Computed values

Ca4Cd2As2BiSb (No. 8); PBEsol+D3; CBM effective mass 0.09 mₑ
NaSbO2 (No. 15); HSE (remark: doubtful: it relaxed to a cell whose proportions differ from the given one's by over 8%); calculated bandgap energy 2.51 eV
Ti3W5 (No. 229); MACE-MPA-0 (machine-learned potential); mean atomic volume 16.0 Å³ per atom
C2H8N2 (No. 14), at 1 GPa; rVV10; CBM effective mass 0.60 mₑ
CrPd5P (P4/mmm); OFR2 (remark: doubtful: it includes the strain energy of another functional's geometry); ΔEf -0.32 eV/atom
SiO2 (No. 4); WC; calculated bandgap energy 5.79 eV [measured: SiO2 (amorphous): band gap 9.1 eV]
HfWSi2C4 (No. 156), P3m1 order with 30% unlike pairs; PET-OMAD-S (machine-learned potential); elastic tensor component C44 33.95 GPa; maximum zone-centre vibrational frequency of the computational cell 874.4 cm^-1; configurational energy relative to the ordered P3m1 structure containing 20% unlike pairs 54.35 meV per atom; Poisson's ratio from the Hill-averaged bulk and shear moduli 0.346; aggregate compressional wave velocity VP 6.024 km/s; speed of sound (shear waves, polycrystal) 2.920 km/s
HfVS3Te (No. 156); GGA-PBEsol; calculated bandgap energy 0.00 eV